According to r2SCAN+rVV10, a free-standing Hf0.5Zr0.5O2 slab (parent phase: polar orthorhombic Pca21, orientation: (011), cation layers: 8) (polar axis along [001], Hf and Zr ordered in alternate layers, 1×2 supercell, OH⁻ and H⁺ adsorbed on the positive and negative faces respectively, 3 of each per 75 Å²) (remark: not checked against measurements; includes the effect of the field from its faces' net charge; it may have no barrier to the lower form; rough, as the bare film leaves this phase; only metastable) has a reaction energy relative to the bare film per pair of charges added to the surfaces, with uptake of H2O (negative if favorable) of -1.424 eV.